Computed values

CaCdO2 (space group R-3m) / SCAN (remark: doubtful: it includes the strain energy of another functional's geometry) / enthalpy of formation: -2.29 eV/atom
Sr2Ag2Al (space group Immm) / DFT (r2SCAN) / enthalpy of formation: -0.29 eV/atom